Compound & System & Method & Remark & Result \\
\hline
hexagonal BeO(10-10) grown on fcc Al(100) & - & r2SCAN+rVV10 & this method missed its lab check & out-of-plane static dielectric constant of the film material (bulk value) 6.71; electronic contribution to the film material's bulk dielectric constant along the normal 2.95 \\
cubic AuZn(110) grown on tetragonal AlInP$_{2}$(112) [zincblende (110)] & - & r2SCAN+rVV10 & - & minimum interfacial distance 2.40 Å; interfacial dipole shift 0.04 eV \\
crystalline Ru$_{3}$Zr/ZrO$_{2}$ & - & r2SCAN with HSE06 band edges & a learned potential made the glass; doubtful & φ$_{Bp}$ 3.723 eV \\
β-Ga$_{2}$O$_{3}$/β-(Al$_{x}$Ga$_{1-x}$)$_{2}$O$_{3}$ (x = 0.125) heterojunction grown on β-AlGaO$_{3}$(−201) & - & a dielectric-dependent hybrid + spin-orbit coupling & - & E$_{c}$(β-Al$_{0.25}$Ga$_{1.75}$O$_{3}$) - E$_{c}$(β-Ga$_{2}$O$_{3}$) 0.176 eV; computed band gap of β-Ga$_{2}$O$_{3}$ 5.244 eV; computed band gap of β-Al$_{0.25}$Ga$_{1.75}$O$_{3}$ 5.458 eV \\
tetragonal MgF$_{2}$(110) with a cubic CdSe(110) overlayer & - & r2SCAN+rVV10 with HSE06 band edges & - & E$_{v}$(CdSe) - E$_{v}$(MgF$_{2}$) 5.22 eV; E$_{c}$(CdSe) - E$_{c}$(MgF$_{2}$) -3.02 eV \\
Pd(001)/MgSiN$_{2}$(100) interface & - & r2SCAN+rVV10 & this method failed its lab check & work of interfacial separation per unit area 2.35 J m⁻²; metal–substrate work of adhesion W$_{a}$ (not exceeding 2σ_metal) 2.35 J m⁻²; equilibrium contact angle 83 deg \\
hexagonal WN(10-10) grown on orthorhombic MoO$_{3}$(100) & - & r2SCAN+rVV10 & - & minimum interfacial distance 2.74 Å; interfacial dipole shift -1.51 eV \\
amorphous SiO2/largely crystalline HfO2 with an oxide layer of 75% Ce and 25% Ac & - & DFT-r2SCAN & a learned potential made the glass & V$_{t}$ shift -0.595 V; Δt (thickness added to the stack) 3.074 Å; ΔE per cation vs. crystalline oxide 0.249 eV \\
cubic Si(100) with a monoclinic Cu$_{2}$SiS$_{3}$(010) overlayer & - & r2SCAN+rVV10 with HSE06 band edges & - & E$_{v}$(Cu$_{2}$SiS$_{3}$) - E$_{v}$(Si) -0.26 eV; E$_{c}$(Cu$_{2}$SiS$_{3}$) - E$_{c}$(Si) 1.13 eV \\
Pd2Ga on Ge(001) & - & DFT-r2SCAN & - & interfacial energy 0.66 J m⁻² \\
NbB on 3C-SiC(001) & - & r2SCAN with HSE06 band edges & this method failed its lab check & φ$_{Bn}$ 0.45 eV; φ$_{Bp}$ 1.77 eV \\
In$_{x}$Ga$_{1-x}$As (x = 0.75)/In$_{x}$Al$_{1-x}$As (x = 0.75) heterojunction grown on In$_{0.75}$Al$_{0.25}$As(001) & - & HSE06 + spin-orbit coupling & - & E$_{c}$(In$_{0.75}$Al$_{0.25}$As) - E$_{c}$(In$_{0.75}$Ga$_{0.25}$As) 0.312 eV; E$_{v}$(In$_{0.75}$Ga$_{0.25}$As) - E$_{v}$(In$_{0.75}$Al$_{0.25}$As) 0.123 eV; computed band gap of In$_{0.75}$Ga$_{0.25}$As 0.415 eV; computed band gap of In$_{0.75}$Al$_{0.25}$As 0.851 eV \\
Ir(001)/corundum-structured In$_{2}$O$_{3}$(11−20) interface & - & r2SCAN+rVV10 & - & vertical distance across the interface 1.92 Å \\
F as an interstitial at the interface of NiSi(100) on Si(111) & 1.3×10¹⁴ per cm² & DFT-r2SCAN & another sort of site lies lower; the contact is strongly strained; an idealized interface; this method failed its lab check & interstitial site energy in the bulk-like region of Si, referenced to the main interfacial site 1.29 eV; interfacial interstitial energy relative to the main interface site 0.00 eV; energy on the substitutional site in the first atomic layer of Si relative to the main interface site -0.33 eV; site energy when replacing nickel in the interior of NiSi, with the main interface site taken as zero 2.35 eV; E$_{rel}$ of an interstitial in the NiSi interior vs. the main interface site 2.81 eV; site energy when replacing silicon in the interior of NiSi, with the main interface site taken as zero 2.33 eV \\
trigonal V$_{6}$C$_{5}$(0001) grown on trigonal SnSe$_{2}$(0001) & - & r2SCAN+rVV10 & - & minimum interfacial distance 1.86 Å; interfacial dipole shift 0.05 eV \\
amorphous Hf0.8Zr0.2O2 on monolayer MoTe2 & - & DFT-r2SCAN & a learned potential made the glass; this method failed its lab check & gate insulator density ρ$_{ins}$ 8.292 g/cm^3; high-frequency dielectric constant of the insulator 4.254 \\
C49-TiSi2 on ZnS(110) & - & r2SCAN with HSE06 band edges & this method failed a lab check: a barrier's change between two contacts on one III–V crystal; this method failed a lab check: a barrier's change between two nitrides or other such compounds on Si or Ge & φ$_{Bn}$ 1.29 eV; φ$_{Bp}$ 2.07 eV \\
P4/nmm ZrSiSe(001) on C2/m Zn2V2O7(110) & - & r2SCAN+rVV10 & - & minimum interfacial distance 2.99 Å; interfacial dipole shift -0.36 eV \\
bcc Cr(100) grown on orthorhombic YF$_{3}$(010) & - & r2SCAN+rVV10 & this method failed a lab check: work of separation & interface separation energy 0.65 J m⁻² \\
cubic Cs2PtCl6(110) covered by tetragonal Cu2ZnSiTe4(110) & - & r2SCAN+rVV10 & - & interface separation energy 0.24 J m⁻²; minimum interfacial distance 2.20 Å; interfacial dipole shift -0.20 eV \\
crystalline IrPt/ZrO$_{2}$, interfacial oxygen 2 nm⁻² & - & r2SCAN with HSE06 band edges & a learned potential made the glass; doubtful & φ$_{Bp}$ 2.556 eV \\
largely disordered PdZr/ZrO$_{2}$, interfacial oxygen 7 nm⁻² & - & DFT-r2SCAN & a learned potential made the glass; this method failed its lab check & metal gate effective work function 3.861 eV \\
Pnma PtSi(011) on I41/amd TiO2(101) & - & r2SCAN+rVV10 with HSE06 band edges & this method failed a lab check: a barrier's change between two metals on one substrate & φ$_{Bn}$ 0.11 eV; φ$_{Bp}$ 3.48 eV \\
antifluorite Rh$_{2}$P(100) grown on cubic LaN(100) & - & r2SCAN+rVV10 & - & minimum interfacial distance 1.68 Å; interfacial dipole shift 2.67 eV \\